Simulation summary

ordered Ga0.5Al0.5Te (space group P-6m2) / HSE06+SOC / undoped carriers of each sign (600 K): 1e+15 per cm³ / undoped carriers of each sign (900 K): 6.6e+16 per cm³
Cu2ZnSiSeS3 (space group Cm) / r2SCAN+SOC / undoped carriers of each sign (900 K): 9.3e+15 per cm³
BiO2 (space group C2/c) / r2SCAN+SOC / undoped carriers of each sign (900 K): 2.2e+16 per cm³
AlLiSi (space group F-43m) / r2SCAN+SOC (remark: The undoped crystal's own electrons and holes change the coefficient by 10 μV/K or more up to 10¹⁹ per cm³ at 600 K and up to 10²⁰ at 900 K, and the second set's often at heavier doping and lower temperature too. Those values hang on the gap, and on giving electrons and holes the same relaxation time. r2SCAN usually makes a gap too narrow. HSE06 gives these bands a gap of 0.47 eV) / undoped carriers of each sign (300 K): 4.8e+16 per cm³ / undoped carriers of each sign (600 K): 2.7e+18 per cm³ / undoped carriers of each sign (900 K): 1.4e+19 per cm³